DFT results

crystal; space group; method; result
MgFeF5; C2/c; HSE; computed direct band gap 5.04 eV
K4IO6; R-3c; HSE; computed direct band gap 0.78 eV
BaFe2Nb2O9; Fmm2; HSE; computed direct band gap 2.63 eV
RbTl2SeF; P21/m; HSE; "computed direct band gap 1.55 eV; computed band gap in the presence of spin-orbit coupling 1.32 eV; computed direct band gap with SOC 1.40 eV"